DFT-r2SCAN run on cubic indium(III) oxide, Mg–vacancy defect pair (Mg_In–V_In), on In bonded to 6 O at 2.18 Å on average and In bonded to 6 O at 2.19 Å on average, magnetization 4 μB per cell at charge +2 and 3 μB per cell at charge +1 (remark: the same atoms are lower as another defect; one charge would lose its carrier to a band) finished: total mass-weighted distortion ΔQ (+2/+1) = 1.90 amu^½ Å, maximum displacement of any atom between the q = +2 and q = +1 geometries = 0.13 angstrom